First-principles data

CS2 [P4_2/mnm], +1.5% equibiaxial strain in (001) / mBEEF / electron effective mass 1.78 m_0
PbGe4SiN8 [I-4] / DFT (PBEsol) / electron effective mass 0.19 m_0
C26H26S2 [P-1], at 3 gigapascals / r²SCAN+D3(BJ) (remark: doubtful) / electron effective mass 2.33 m_0
C26H18Se2 [P-1], at 2 gigapascals / r²SCAN+D3(BJ) (remark: doubtful) / electron effective mass 6.34 m_0
NaLaTl2I6 [R3] / hybrid DFT (HSE06) / electron effective mass 1.57 m_0
WMoO6 [R3m], -1.5% biaxial strain in the (0001) plane / DFT (r2SCAN) / electron effective mass 0.77 m_0
2H-YCuO2, -2.4% equibiaxial strain in (10-10) / LAK / electron effective mass 0.72 m_0
Ba2Ni3O8 [C2/m] / DFT (r2SCAN) / electron effective mass 2.02 m_0
Sr4TiGeO8 [Cmmm], fixed Sr4SiGeO8 cell / DFT (r2SCAN) (remark: doubtful) / electron effective mass 1.62 m_0
Ge4SeTe3 [Cm] / rSCAN / electron effective mass 0.14 m_0
nitronium nitrate (N2O5) / SOGGA11 (remark: doubtful) / electron effective mass 8.94 m_0
C14H22CuN4 [P-1], at 1 gigapascals / DFT-LDA (remark: doubtful) / electron effective mass 4.34 m_0